* RuCo2Ni3Al6 (Pmm2): BLYP density of states within about 0.4 eV of the Fermi energy 0.445 states/eV per atom, spin polarization near the Fermi level 2.16 %, maximum site-projected spin moment 0.336 Bohr magnetons
* YB6 (Pm-3m), vanadium substituting for yttrium, 1 in every 8 substituted: GGA-PBEsol density of states within about 0.4 eV of the Fermi energy 0.139 states/eV per atom, spin polarization near the Fermi level 3.33 %, net magnetic moment of the simulation cell (spin only) 2.86 Bohr magnetons, maximum site-projected spin moment 2.142 Bohr magnetons
* Pt5Cu (Cmmm): MS-PBEl density of states within about 0.4 eV of the Fermi energy 1.051 states/eV per atom
* Zr6GaBi (Pm-3): r2SCAN meta-GGA density of states within about 0.4 eV of the Fermi energy 1.150 states/eV per atom
* V3Te2 (I4/mmm), neutral tellurium vacancy, supercell size: 25 atoms: HSE06+D3(BJ) density of states within about 0.4 eV of the Fermi energy 0.528 states/eV per atom
* Ta6Zn7 (R-3m): MVS density of states within about 0.4 eV of the Fermi energy 0.436 states/eV per atom
* MgLa7 (Fm-3m), neutral magnesium antisite on the lanthanum site (next to 12 La), supercell size: 32 atoms: r²SCAN+SOC density of states within about 0.4 eV of the Fermi energy 1.265 states/eV per atom
* NbWMn4 (F-43m), neutral niobium antisite on the tungsten site, supercell size: 24 atoms: HSE06 hybrid DFT density of states within about 0.4 eV of the Fermi energy 0.666 states/eV per atom, spin polarization near the Fermi level 21.09 %, net magnetic moment of the simulation cell (spin only) 44.2 Bohr magnetons, maximum site-projected spin moment 3.398 Bohr magnetons
* FeCu4S4 (I-42m): r2SCAN meta-GGA density of states within about 0.4 eV of the Fermi energy 0.353 states/eV per atom, spin polarization near the Fermi level 61.91 %, maximum site-projected spin moment 3.273 Bohr magnetons
* AgZn4 (I4/mmm), neutral zinc vacancy (next to 12 Zn), supercell size: 25 atoms: GGA-PBEsol density of states within about 0.4 eV of the Fermi energy 0.270 states/eV per atom
* CaRu2P2 (I4/mmm), strontium substituting for calcium, 1 in every 5 substituted: GGA-PBEsol density of states within about 0.4 eV of the Fermi energy 0.310 states/eV per atom
* Mg3In (P63/mmc), lead substituting for indium, 1 in every 12 substituted: GGA-PBEsol density of states within about 0.4 eV of the Fermi energy 0.434 states/eV per atom
* Y6Sb5Se (C2/m): HSE06 hybrid DFT density of states within about 0.4 eV of the Fermi energy 0.170 states/eV per atom
* PuSb2 (110) (Cmce), film thickness 6.5 Å: optPBE-vdW density of states within about 0.4 eV of the Fermi energy 2.430 states/eV per atom, spin polarization near the Fermi level 79.37 %, maximum site-projected spin moment 5.188 Bohr magnetons
* InGa5Bi6 (C2/m): r2SCAN meta-GGA (remark: doubtful) density of states within about 0.4 eV of the Fermi energy 0.444 states/eV per atom
* Hf2NbCr2C5 (R3m), neutral hafnium vacancy (site 2 of 2), supercell size: 40 atoms: GGA-PBEsol density of states within about 0.4 eV of the Fermi energy 0.469 states/eV per atom, spin polarization near the Fermi level 17.21 %, net magnetic moment of the simulation cell (spin only) 6.694 Bohr magnetons, maximum site-projected spin moment 1.400 Bohr magnetons